DFT results

Task: estimate the r2SCAN+rVV10 result for an S atom (bonded to H and C, and to 2 Rh of the surface) of intact adsorbed EtSH on clean Rh(111) (coverage 1.01 per nm²) (remark: at best metastable, as a reacted form is lower).
Answer: bond length d(S-H) 1.36 Å, bond length d(S-C) 1.84 Å, shortest S–Rh bond length to the surface 2.23 Å, longest S–Rh bond length to the surface 2.24 Å and height above the topmost non-hydrogen atom of the adsorbate-free surface 1.9 Å

Q: What does r2SCAN+rVV10 give for an S atom (bonded to H and C, and to Ga of the surface) of intact adsorbed EtSH on bare amorphous InGaZnO4 (coverage 0.86 per nm²) (remark: one small patch, and a learned potential made the glass; at best metastable, as a reacted form is lower)?
A: The bond length d(S-H) is 1.35 Å, the bond length d(S-C) is 1.84 Å, the S–Ga bond length to the surface is 2.56 Å and the height above the topmost non-hydrogen atom of the adsorbate-free surface is -0.3 Å.

Q: What does r2SCAN+rVV10 give for an S atom (in SH, which has no bond to the surface; bonded to H; accepting 5 H bonds from N) of reacted H2S (split into SH (with no bond to the surface) and H (on N)) on AlN(10-10) with coadsorbed NH2 and H, one on each first-layer Al and N atom, respectively (coverage 1.08 per nm²) (remark: other products may be lower)?
A: The bond length d(S-H) is 1.34 Å, the shortest H···acceptor distance among hydrogen bonds accepted from N is 2.14 Å and the height above the topmost non-hydrogen atom of the adsorbate-free surface is 1.3 Å.

Task: estimate the r2SCAN+rVV10 result for an S atom (bonded to H and C, and to Ru of the surface; donating an H bond to O) of intact adsorbed PhSH on O(2×2)/Ru(0001) surface with hcp-site O at 1/4 ML coverage (coverage 0.99 per nm²) (remark: at best metastable, as a reacted form is lower).
Answer: bond length d(S-H) 1.35 Å, bond length d(S-C) 1.78 Å, S–Ru bond length to the surface 2.40 Å, donated H-bond length (H···O) 2.22 Å and height above the topmost non-hydrogen atom of the adsorbate-free surface 1.2 Å

Q: What does r2SCAN+rVV10 give for an S atom (bonded to H and C, and to Si of the surface) of intact adsorbed EtSH on bare β-Si3N4 (0001) surface (coverage 0.67 per nm²) (remark: the surface is metastable, as it has a lower form; at best metastable, as a reacted form is lower)?
A: The bond length d(S-H) is 1.35 Å, the bond length d(S-C) is 1.84 Å, the S–Si bond length to the surface is 2.28 Å and the height above the topmost non-hydrogen atom of the adsorbate-free surface is 1.5 Å.